Calculated properties

| Compound | Space group | System | Method | Remark | Result |
|---|---|---|---|---|---|
| NH2/NH-terminated a-Si3N4 (4.3 NH2 nm⁻², 4.3 NH nm⁻²) | - | etch step (*N)2(*NH)SiF + HCl(g) → (*N)(*NH)SiClF + *NH (HCl breaking the Si-N back bond (to *N)), at the silicon atom that originally has one 1.61 Å Si-F bond and 1.70, 1.78 and 1.82 Å Si-N bonds, losing the 1.78 Å bond, 1.16 nm² per cell | r2SCAN+rVV10 | this method missed its lab check on barriers; a higher saddle may lie on the way; a proton is already shared or passed in the adsorbed state; its edge-sharing tetrahedra may be unusually reactive; one patch of a glass that a learned potential made; one site of one small amorphous model; the saddle covers only part of the step; the surface is metastable, as it has a lower form | activation barrier (from the adsorbed state) 1.41 eV |
| hexagonal La2O3 | P-3m1, #164 | cobalt incorporated on the lanthanum sublattice, N↑ − N↓ equivalent to 3 μB at q = -1 and 2 μB at q = -2, higher-lying local minimum at q = -2 | HISS | it has rearranged away from the named sites; the carrier changes its orbital on the way; a real capture probably passes through an excited state; one vibration describes it poorly; the host also self-traps holes; from an extrapolated curve; such barriers missed their lab check, and real ones can be far lower | Marcus capture barrier (hole capture at charge -2) 1.58 eV |
| an O vacancy with added OH near the interface of SiO2 on Si(001) (model 2) | - | 0.8 Å into the Si from interface 1 | TASK | one site in one model; a metastable level in HSE06; a lower structure may be missing; the same calculation in HSE06 missed its lab check | transition level above valence band of Si (0/-1) 0.30 eV |
| hafnium carbide HfC | Fm-3m, #225 | vacancy-assisted germanium migration, on the Hf sublattice, in a pair with one Hf vacancy | r²SCAN | not checked against measurements; activation energies built on it missed their lab check | migration barrier (in all three dimensions) 5.09 eV; top of the highest hop in which the guest moves (above the lowest guest-vacancy pair) 1.83 eV |
| elementary step SiI2N(CH3)2* → N(CH3)2* + SiI2* over Si/Ti-terminated C54-TiSi2(131) with lattice axes ordered a < b < c | - | - | rev-vdW-DF2 | not checked against measurements; an adsorbate has partly split | reaction energy (each species adsorbed separately) 0.19 eV |
| loss of one Cl atom from adsorbed AlCl2 to the Rh(100) surface, leaving AlCl* and Cl* | - | - | rev-vdW-DF2 | this method puts whole depositions too far uphill | reaction energy (each species adsorbed separately) -0.65 eV |
| wurtzite GaN | - | fluorine-calcium pair (F_{i}–Ca_{Ga}), charge -1, spin 1/2, about C1 symmetry, nucleus: Ga with 4 N at 1.95 to 2.04 Å and 1 F at 2.00 Å, 2.04 Å from the atom with the most spin | HSE06 | - | quadrupole coupling eQVzz/h of ⁶⁹Ga 24.0 MHz; field-gradient asymmetry η 0.52; net spin on the atom (in its Voronoi cell) -0.005 electrons; net s spin on the atom (in its PAW sphere) -0.003 electrons; net p spin on the atom (in its PAW sphere) -0.008 electrons; net d spin on the atom (in its PAW sphere) 0.003 electrons |
| amorphous In-Ga-Zn-O (In:Ga:Zn = 2:3:1) | - | O atom (bonded to 3 Ga; 2.83 Å from the defect) at an O vacancy with one H 3.9 Å away (charge -1; as H on metal; the missing O was bonded to 1 In, 2 Ga and 1 Zn; the metals nearest to the vacant site are Zn at 1.5 Å, Ga at 1.8 Å, Ga at 2.1 Å, Zn at 2.6 Å and In at 3.6 Å) | r²SCAN | not checked against measurements; a learned potential made the glass; metals trap two of the electrons, and in HSE06 such forms are almost never as stable as charge +1; without the cell's charged background, about 0.2 eV higher per unit of positive charge; with the core hole its sign may differ | initial-state O 1s binding-energy shift (relative to its element's mean in the defect-free film) 0.49 eV; initial-state O 1s binding-energy shift (relative to the same atom without the defect) 0.28 eV |
| single Pd adatom on a pseudomorphic Pd bilayer on the Mo(110) surface | - | - | r2SCAN+rVV10 | not checked against measurements; the adatom is partly embedded, or the surface buckles under it; probably depends on the cell's size; the added element's arrangement is assumed | hopping diffusion barrier in the easiest direction 0.461 eV; barrier for exchange with a surface atom 0.988 eV |
| prereactive complex in the gas-phase abstraction reaction of SnCl2 with SiCl3 forming SnCl and SiCl4 | - | multiplicity: doublet | PBE0-D3(BJ)//ωB97X-D3(BJ) | not checked against measurements | enthalpy at 298 K relative to the separated reactants -79.0 kJ/mol |
| Si2CN4 | Aea2, #41 | hydrogen incorporated on the nitrogen sublattice, at the 8b Wyckoff position with 1 C nearest neighbours, average distance 1.21 Å | r2SCAN with HSE06 band edges | the carriers may be the host's own; a charge may not be stable | lowest stable charge -3 e |
| anatase-phase TiO2 in which 1 La and 1 Sb replace Ti atoms in a cell of 16 formula units | - | relaxed to zero stress, lowest-energy configuration sampled | r2SCAN+rVV10 | this method missed its lab check; the rutile cell is partly reconstructed; the rutile cell can't hold a distortion that may lower it; these methods wrongly put other TiO2 phases below rutile | energy relative to the rutile phase 23.4 meV per formula unit |